DFT-HSE06 gives the Fe4Co3(0001) surface (R-3m, No. 166) (5.7 Å thick) a magnetic moment of 2.5 μB/atom.
DFT-r2SCAN gives a neutral Nb-on-Ru antisite (next to 4 Al, 3 Nb and 1 Ti) in Ti2NbRu6Al3 (P-3m1) (36-atom cell) a DOS near E_F (about ±0.4 eV) of 0.523 states/eV per atom.
DFT-PBEsol predicts that a (11-20) film of La2NiCuO6 (about 11 Å thick) has a vacuum work function of 5.7 eV.
r²SCAN+rVV10 gives Mg2NiBr6 (C2/m, No. 12) a largest local spin magnetic moment μ_spin of 1.552 μ_B.
DFT-r2SCAN gives Cd3Y3Au2Ag (P-62m, No. 189) a B_0 of 84 GPa.
DFT-r2SCAN gives the BaPdIn(110) surface (C2/m, No. 12) (8.8 Å thick) a DOS near E_F (about ±0.2 eV) of 0.609 states/eV per atom.
DFT-PBEsol gives LaTiMnB2 (F222, No. 22) a magnetic moment of 0.3 μB/atom.
DFT-HSE06 predicts that V(Si)^× (site 3 of 4) in SnSi7Ge8 (Amm2, No. 38) (48 atoms per supercell, pure elements as reference) (remark: doubtful: it includes the strain energy of another functional's geometry) has a formation enthalpy of 3.7 eV.
vdW-DF2 predicts that the AuSnSbTe3(010) surface (P21/m, No. 11) (4.3 Å thick) (remark: doubtful: it includes the strain energy of another functional's geometry) has a surface energy γ of 0.1 J m⁻².
DFT-HSE06 gives Ir substituting for Sn in kesterite Cu2ZnSnSe4 (I-4) (20% Ir) a calculated maximum bandgap in the neighbourhood of the Fermi energy of 0.859 eV and a calculated energy gap between occupied and unoccupied states of 0.000 eV. As measured, undoped Cu2ZnSnSe4 (I-4) has a band gap of 1.0 eV (direct).
DFT-r2SCAN predicts that CdAlAsSe (R3m) has a calculated direct gap E_g,dir of 1.606 eV.
PET-OMat-S (machine-learned potential) predicts that the Zr2Ni2Ag(100) surface (P4/mbm, No. 127) (10.5 Å thick) has a surface energy γ of 1.7 J m⁻².
DFT-HSE06 gives the Pd8Te(110) surface (I4/mmm, No. 139) (11.7 Å thick) a vacuum work function of 4.9 eV.
PBEsol+D3(BJ) predicts that Ga2Al3Sb4P (Cm, No. 8) (remark: doubtful: it includes the strain energy of another functional's geometry) has a mixing energy relative to Ga2Al3Sb5 and Ga2Al3P5 in the Cm structure of 30.36 meV per atom.
AM05 predicts that rock-salt indium phosphide (Fm-3m, No. 225) has a DOS near E_F (about ±0.4 eV) of 0.520 states/eV per atom.
vdW-DF2 gives Sn(Sb) in Rb3SbF6 (R3, No. 146) (site fraction 1/4) (remark: doubtful: it includes the strain energy of another functional's geometry) an energy of substitution of 0.3 eV.
DFT-PBEsol gives the (110) surface of CuAl8 (I4/mmm) (11.9 Å film) a DOS near E_F (about ±0.2 eV) of 0.380 states/eV per atom.
DFT-r2SCAN gives the Cu4As(110) surface (I4/m, No. 87) (12.3 Å thick) a vacuum work function of 4.1 eV.
DFT-r2SCAN predicts that Ga(In)^× (site 1 of 4) in In4GaAs4Sb (Imm2, No. 44) (30 atoms per supercell, pure elements as reference) has a formation enthalpy of 0.0 eV.
BLYP gives the Mg4Rh5Ge(110) surface (P4/mmm, No. 123) (6.5 Å thick) a vacuum work function of 3.7 eV.
DFT-r2SCAN predicts that Cs2CuAuCl2Br4 (I4/mmm) has an average volume per atom of 32 Å³ per atom.
MEAM (force field) gives Ti2Al3 (Fmmm) an average volume per atom of 17 Å³ per atom.
DFT-HSE06 gives Sb substituting for Cd in Cd2ZnO3 (Imm2) (1 in 10) a calculated maximum bandgap in the neighbourhood of the Fermi energy of 1.306 eV and a calculated energy gap between occupied and unoccupied states of 0.000 eV.
DFT-r2SCAN gives the RbPdF6(11-20) surface (R-3m, No. 166) (11.6 Å thick) a DOS near E_F (about ±0.2 eV) of 1.472 states/eV per atom.
r²SCAN+rVV10 gives CaYS2 (R-3m) a DOS near E_F (about ±0.4 eV) of 0.330 states/eV per atom.
DFT-r2SCAN predicts that V(Ge)^× in NbWGeSi3 (P4mm, No. 99) (periodic cell with 24 atoms) has an average outward breathing displacement of the defect's nearest neighbours of -0.017 Å and a maximum host-atom displacement of 0.047 Å.
DFT-PBEsol predicts that Co(Ni) in Nb6NiAu (Pm-3, No. 200) (site fraction 1/4) has a DOS near E_F (about ±0.4 eV) of 1.151 states/eV per atom.
DFT-r2SCAN predicts that Zn(Ga) (site 1 of 2) in MnGa2S2Se2 (C2, No. 5) (site fraction 1/10) has a calculated maximum bandgap in the neighbourhood of the Fermi energy of 1.673 eV and a calculated energy gap between occupied and unoccupied states of 0.000 eV.
PBEsol+U predicts that Cu(i)^× in melilite-type K2CoV2O7 (periodic cell with 24 atoms) has a total spin moment per cell of 7 μ_B and a largest local spin magnetic moment μ_spin of 2.643 μ_B.
DFT-PBEsol predicts that Fe(Cu) in Pd7Cu (Fm-3m, No. 225) (site fraction 1/4) has an electron spin polarization in an energy window around E_F of -10.99 % and a largest local spin magnetic moment μ_spin of 3.421 μ_B.
HISS gives the SrAu2SiSe4(100) surface (I222, No. 23) (16.4 Å thick) an electron affinity of 3.7 eV.
DFT-r2SCAN gives Pd(Ir) in Ti2Ir2Au (P4/mbm, No. 127) (site fraction 1/12) an a of 7.367 Å, a unit-cell parameter c of 2.934 Å, a ⟨d_NN⟩ (dopant site, 11-fold coordination) of 2.761 Å and a ΔV_atom/V_atom of 0.199 %.